We ran DFT-PBEsol on Janus monolayer Ge₂SSe of SnS type with Ge–S in the top sublayer and Ge–Se in the bottom sublayer (relaxed from a polar initial structure) (remark: not checked against measurements) and found that its mean effective charge of a metal cation over its polar off-centre shift is 5.2 e.
We ran DFT-PBEsol on single-layer NbOI₂-type NbOClI with Cl up and I down (relaxed from a polar initial structure) (remark: not checked against measurements) and found that its mean effective charge of a metal cation over its polar off-centre shift is 10.3 e.
When an SnS-type monolayer of PbSnSeTe (Sn and Se above, Pb and Te below) (relaxed from a polar start) is calculated with DFT-PBEsol (remark: not checked against measurements), the mean effective charge of a metal cation over its polar off-centre shift is 4.9 e.
We ran DFT (LDA) on monolayer PbSnSSe adopting the SnS structure, with Sn and S located above Pb and Se (relaxed from a polar initial structure) (remark: not checked against measurements) and found that its mean effective charge of a metal cation over its polar off-centre shift is 4.7 e.